{"formula": "HBr on clean β-Si3N4(10-10)", "case": "undissociated, 0.76 molecules/nm²", "xc": "r²SCAN+rVV10", "remark": "at best metastable, as a reacted form is lower in r2SCAN+rVV10", "minimum Br-Si distance between adsorbate Br and surface Si [Å]": 2.63, "largest change in Br–H bond distance upon adsorption [Å]": 0.023}